crystal & case & method & remark & result \\
\hline
WSe$_{2}$ (4 layers, stacked AbA BcB AbA BaB) & stacking order: bottom → top, anions: uppercase & r²SCAN+rVV10 & not checked against measurements & valence band maximum at the Γ point with respect to the top-surface vacuum level -5.063 eV; VBM weight on layer 1 from the bottom 12 %; VBM weight on layer 2 from the bottom 46 %; VBM weight on layer 3 from the bottom 35 %; VBM weight on layer 4 from the bottom 7 %; E$_{CBM}$ at wave vector 0.53 × ΓK w.r.t. the vacuum above the top surface -3.787 eV \\
4L WS$_{2}$ (AbA/BcB/CbC/AcA) & stacking order: bottom → top, anions: uppercase & HSE06 on r²SCAN+rVV10 geometries & not checked against measurements & valence band maximum at the Γ point with respect to the top-surface vacuum level -5.520 eV; VBM weight on layer 1 from the bottom 10 %; VBM weight on layer 2 from the bottom 40 %; VBM weight on layer 3 from the bottom 40 %; VBM weight on layer 4 from the bottom 10 %; E$_{CBM}$(K) − E$_{vac}$ (top side) -3.801 eV \\
antiparallel bilayer of boron phosphide on WS2 in AbA Ba stacking & sites labeled bottom to top, uppercase for anions and lowercase for cations, strained to the same lattice parameter & HSE06 on r²SCAN+rVV10 geometries & not checked against measurements & VBM at K relative to the vacuum level above -5.439 eV; VBM weight on layer 1 from the bottom 1 %; VBM weight on layer 2 from the bottom 99 %; E$_{CBM}$(K) − E$_{vac}$ (top side) -4.088 eV; layer 1 character of the conduction-band minimum (bottom layer = 1) 4 %; layer 2 character of the conduction-band minimum (bottom layer = 1) 96 % \\
stack of MoS2, MoS2 and WS2 (bottom to top) in AbA BcB CbC stacking & sites labeled bottom to top, uppercase for anions and lowercase for cations, strained to the same lattice parameter & HSE06 on r²SCAN+rVV10 geometries & not checked against measurements & valence band maximum at the Γ point with respect to the top-surface vacuum level -5.765 eV; VBM weight on layer 1 from the bottom 12 %; VBM weight on layer 2 from the bottom 50 %; VBM weight on layer 3 from the bottom 38 %; E$_{CBM}$(K) − E$_{vac}$ (top side) -4.247 eV; layer 1 character of the conduction-band minimum (bottom layer = 1) 100 % \\
parallel bilayer of WSi2N4 on MoSi2N4 in AbBcBbA CaAbAaC stacking & sites labeled bottom to top, uppercase for anions and lowercase for cations, strained to the same lattice parameter & DFT (LDA) & not checked against measurements & valence band edge referenced to the upper vacuum level -5.355 eV; E$_{C}$ − E$_{vac}$,top -3.964 eV \\
single-layer NbOI$_{2}$ with the NbOI$_{2}$ structure & at +2% strain along the metal-oxygen chain axis with the other axis held, relaxed from a polar start & DFT (r2SCAN) & not checked against measurements & valence band edge referenced to the upper vacuum level -5.526 eV; E$_{C}$ − E$_{vac}$,top -4.203 eV \\
antiparallel bilayer of ZrS2 on H-MoTe2 in AbA CbA stacking & sites labeled bottom to top, uppercase for anions and lowercase for cations, strained to the same lattice parameter & HSE06 on r²SCAN+rVV10 geometries & not checked against measurements & VBM at K relative to the vacuum level above -5.450 eV; VBM weight on layer 1 from the bottom 100 %; VBM weight on layer 2 from the bottom 0.00 %; conduction band edge at M with respect to the vacuum level above the slab -5.223 eV; layer 1 character of the conduction-band minimum (bottom layer = 1) 3 %; layer 2 character of the conduction-band minimum (bottom layer = 1) 97 % \\
stack of MoSe2, WSe2 and WSe2 (bottom to top) in AbA BaB CbC stacking & sites labeled bottom to top, uppercase for anions and lowercase for cations, strained to the same lattice parameter & rev-vdW-DF2 with spin-orbit coupling & not checked against measurements & VBM at K relative to the vacuum level above -5.044 eV; VBM weight on layer 1 from the bottom 2 %; VBM weight on layer 2 from the bottom 97 %; VBM weight on layer 3 from the bottom 1 %; E$_{CBM}$ at wave vector 0.56 × ΓK w.r.t. the vacuum above the top surface -4.084 eV; layer 1 character of the conduction-band minimum (bottom layer = 1) 40 % \\
AbBcA BaCcB-stacked bilayer Ga$_{2}$Se$_{3}$ (α-In$_{2}$Se$_{3}$ structure) with the tetrahedral sides facing outward & stacking order: bottom → top, anions: uppercase & DFT (LDA) & not checked against measurements & valence band edge referenced to the upper vacuum level -4.877 eV; E$_{C}$ − E$_{vac}$,top -4.084 eV \\
a parallel bilayer of PtS2 in AbC BcA stacking & sites lettered from the bottom, anions in capitals & r²SCAN+rVV10 & not checked against measurements & valence-band maximum (VBM) energy referenced to the upper vacuum level, at a fraction 0.27 of the path from Γ to K -6.251 eV; VBM weight on layer 1 from the bottom 50 %; VBM weight on layer 2 from the bottom 50 %; E$_{CBM}$ at wave vector 0.73 × ΓK w.r.t. the vacuum above the top surface -4.807 eV; layer 1 character of the conduction-band minimum (bottom layer = 1) 50 %; layer 2 character of the conduction-band minimum (bottom layer = 1) 50 % \\
anti-aligned SnSe$_{2}$ bilayer in the AbC AcB registry & 4 GPa pressure applied perpendicular to the layers, first letter is the lowest site, anion sites in capitals & optB86b-vdW & not checked against measurements & valence band edge referenced to the upper vacuum level -5.889 eV; E$_{C}$ − E$_{vac}$,top -5.419 eV \\
Janus Te–Mo–S monolayer (H-MoSTe) placed Te face down on single-layer MoSe$_{2}$ with the AbA CbC stacking pattern & sites labeled bottom to top, uppercase for anions and lowercase for cations, strained to the same lattice parameter & rev-vdW-DF2 with spin-orbit coupling & not checked against measurements & valence-band maximum (VBM) energy referenced to the upper vacuum level, at a fraction 0.09 of the path from Γ to K -6.156 eV; VBM weight on layer 1 from the bottom 1 %; VBM weight on layer 2 from the bottom 99 %; E$_{CBM}$(K) − E$_{vac}$ (top side) -5.414 eV; layer 1 character of the conduction-band minimum (bottom layer = 1) 100 %; layer 2 character of the conduction-band minimum (bottom layer = 1) 0.00 % \\
4L MoSe$_{2}$ (AbA BaB AbA BaB) & stacking order: bottom → top, anions: uppercase & optB86b-vdW & not checked against measurements & valence band edge referenced to the upper vacuum level -5.216 eV; E$_{C}$ − E$_{vac}$,top -4.261 eV \\
bilayer H-MoTe$_{2}$ with 3R-type AbA BcB stacking & +4% in-plane biaxial strain, sites labeled bottom to top, uppercase for anions and lowercase for cations & HSE06 on r²SCAN+rVV10 geometries & not checked against measurements & valence band maximum at the Γ point with respect to the top-surface vacuum level -5.007 eV; VBM weight on layer 1 from the bottom 46 %; VBM weight on layer 2 from the bottom 54 %; E$_{CBM}$(K) − E$_{vac}$ (top side) -4.312 eV; layer 1 character of the conduction-band minimum (bottom layer = 1) 100 %; layer 2 character of the conduction-band minimum (bottom layer = 1) 0.00 % \\
5-layer stack of BN in Ab Bc Ab Bc Cb stacking & stacking order: bottom → top, anions: uppercase & r²SCAN+rVV10 & not checked against measurements & VBM at K relative to the vacuum level above -5.972 eV; VBM weight on layer 1 from the bottom 98 %; VBM weight on layer 2 from the bottom 0.00 %; VBM weight on layer 3 from the bottom 2 %; VBM weight on layer 4 from the bottom 0.00 %; VBM weight on layer 5 from the bottom 0.00 % \\
monolayer H-MoTe2 on a polar monolayer of CuInP2S6 & √3×√3 on 1×1 cells, rotated by 30°, the polar layer strained to fit, the polar layer's dipole towards H-MoTe2, which lies on its side with the Cu & optB86b-vdW & not checked against measurements & valence band edge referenced to the upper vacuum level -5.044 eV; E$_{C}$ − E$_{vac}$,top -4.079 eV \\